Calculated properties

Task: estimate the r²SCAN+rVV10 result for CaBi2O4 (calcium bismuth oxide) (C2/m, No. 12).
Answer: ΔHf -1.90 eV/atom

Q: What does r2SCAN give for NdPS (Pnma) (at 600 K)?
A: The κph ∥ a is 3.0 W/m·K, the κph ∥ b is 4.0 W/m·K and the phonon thermal conductivity parallel to c is 1.7 W/m·K.

Q: What does r2SCAN give for the Zr-Rh compound Zr5Rh3 (P6_3/mcm, No. 193)?
A: The resistivity temperature coefficient α at room temperature is 0.34 % per K, the specific electrical resistance at 77 K is 38 uOhm cm, the 8 nm wire resistivity at room temperature along the best of three axes is 100 uOhm cm, the current-weighted carrier mean free path ℓ (300 K) is 1.1 nm, the Drude scattering time τ at room temperature is 3.5 fs and the Wiedemann–Franz electronic thermal conductivity at room temperature is 4.2 W/m·K.

Task: estimate the r²SCAN + SOC result for electrons in Ba3Bi2TeO9 (P-3c1).
Answer: thermopower S with 1e+18 carriers/cm³ at 900 K -567 μV K⁻¹, thermopower S with 1e+19 carriers/cm³ at 900 K -370 μV K⁻¹, thermopower S with 1e+20 carriers/cm³ at 900 K -185 μV K⁻¹ and thermopower S with 1e+21 carriers/cm³ at 900 K -66 μV K⁻¹

Q: What does r²SCAN + SOC give for positive charge carriers (holes) in half-Heusler CaAuBi (remark: The undoped crystal's own electrons and holes change the coefficient by 10 μV/K or more up to 10²⁰ per cm³ at 300 K, up to 10²⁰ at 600 K and up to 10²⁰ at 900 K, and the second set's often at heavier doping and lower temperature too. Those values, of which some even have their sign reversed, hang on the overlap, and on giving electrons and holes the same relaxation time. r2SCAN can close a real gap. HSE06 gives these bands no gap)?
A: The thermopower S with 1e+18 carriers/cm³ at 600 K is -56 μV K⁻¹, the thermopower S with 1e+19 carriers/cm³ at 600 K is -56 μV K⁻¹, the thermopower S with 1e+20 carriers/cm³ at 600 K is -56 μV K⁻¹ and the thermopower S with 1e+21 carriers/cm³ at 600 K is 25 μV K⁻¹.

Q: What does r²SCAN + SOC give for free carriers (electrons) in Cd2SnSiAs4 (I-42m, No. 121) (remark: The undoped crystal's own electrons and holes change the coefficient by 10 μV/K or more up to 10¹⁹ per cm³ at 300 K, up to 10¹⁹ at 600 K and up to 10²⁰ at 900 K, and the second set's often at heavier doping and lower temperature too. Those values hang on the gap, and on giving electrons and holes the same relaxation time. r2SCAN usually makes a gap too narrow)?
A: The maximum power factor per unit relaxation time (PF/τ) for Seebeck magnitudes ≥ 100 μV/K at 600 K is 13 ×10¹⁰ W/(m K² s) and the maximum power factor per unit relaxation time (PF/τ) for Seebeck magnitudes ≥ 100 μV/K at 900 K is 28 ×10¹⁰ W/(m K² s).

Task: estimate the r2SCAN result for BaSr2In2O6 (I4mm).
Answer: average high-frequency dielectric constant ε∞ 4.03

Q: What does HSE06 + SOC give for electrons in MgGaAlTeSe3 (P1)?
A: The thermopower S with 1e+18 carriers/cm³ at 900 K is -550 μV K⁻¹, the thermopower S with 1e+19 carriers/cm³ at 900 K is -357 μV K⁻¹, the thermopower S with 1e+20 carriers/cm³ at 900 K is -196 μV K⁻¹ and the thermopower S with 1e+21 carriers/cm³ at 900 K is -89 μV K⁻¹.

Q: What does r2SCAN give for MgZn3O4 (Cm) (at 300 K)?
A: The 50% thermal conductivity accumulation frequency at 100 nm grain size is 99 1/cm and the 90% thermal conductivity accumulation frequency at 100 nm grain size is 210 1/cm.

Task: estimate the r2SCAN result for LuYO3 (lutetium yttrium oxide) (P6_3/mmc, No. 194).
Answer: frequency of the strongest IR mode 262 1/cm, absolute infrared intensity of the most intense band 1871 km/mol, IR intensity summed over all modes 3946 km/mol and ωLO,max 653 1/cm

Q: What does r²SCAN+U give for Fe2GeO5 (P-1, No. 2)?
A: The distance to the convex hull is 28 meV per atom and the density is 4.95 g/cc.

Q: What does r2SCAN give for La2MnCuAs2O2 (P-4m2, No. 115) (300 K)?
A: The frequency at which the normalised accumulated lattice thermal conductivity reaches 50% is 59 1/cm and the frequency at which the normalised accumulated lattice thermal conductivity reaches 90% is 334 1/cm.